Calculated properties

[hybrid DFT (HSE06)] FeWS₂Se₂ (space group No. 12): density of states within about 0.2 eV of the Fermi level = 0.295 states/eV per atom, spin polarisation near the Fermi level = -18.15 %, largest spin moment on one atom = 3.718 μB
[HSE03] PtFeCo₆ (space group No. 65): density of states within about 0.2 eV of the Fermi level = 0.313 states/eV per atom, spin polarisation near the Fermi level = -34.89 %, largest spin moment on one atom = 3.372 μB
[DFT (PBEsol)] Co2Rh2NiAg (space group Amm2): density of states within about 0.2 eV of the Fermi level = 1.334 states/eV per atom, spin polarisation near the Fermi level = -33.93 %, largest spin moment on one atom = 1.824 μB
[DFT (r2SCAN)] NiCu₂Sn₄ (space group No. 166): density of states within about 0.2 eV of the Fermi level = 0.380 states/eV per atom
[DFT (r2SCAN)] Lu₂RhCuGe₄ (space group No. 38), -3% [010] uniaxial strain: density of states within about 0.2 eV of the Fermi level = 0.271 states/eV per atom, energy relative to the unstrained cell = 4.366 meV/atom, uniaxial stress, positive in tension = -2.401 GPa
[DFT (r2SCAN)] In₄BP₅ (space group No. 160): density of states within about 0.2 eV of the Fermi level = 0.027 states/eV per atom
[DFT (PBEsol)] ZrIrGa₅ (space group No. 123): density of states within about 0.2 eV of the Fermi level = 0.375 states/eV per atom
[vdW-DF-cx] Cr₂GaC MAX phase: density of states within about 0.2 eV of the Fermi level = 0.833 states/eV per atom
[WC] Zr₃NbCN₃ (space group No. 38): density of states within about 0.2 eV of the Fermi level = 0.321 states/eV per atom
[DFT (PBEsol)] BaCuTiH6 (space group F-43m), on the lattice of SrCuTiH6: density of states within about 0.2 eV of the Fermi level = 0.844 states/eV per atom, spin polarisation near the Fermi level = 83.41 %, largest spin moment on one atom = 0.703 μB
[DFT (PBEsol)] Y₃As₂ (space group No. 166): density of states within about 0.2 eV of the Fermi level = 0.781 states/eV per atom, shear modulus (Hill average) = 24.30 GPa, Young's modulus (Hill average) = 64.03 GPa, elastic constant C11 = 109.9 GPa, elastic constant C12 = 31.40 GPa, elastic constant C13 = 34.51 GPa
[AM05] Nb (space group Im-3m), +1.6% biaxial strain in the (110) plane, other dimensions held: density of states within about 0.2 eV of the Fermi level = 1.611 states/eV per atom, mean Fermi velocity = 5.309 10⁵ m/s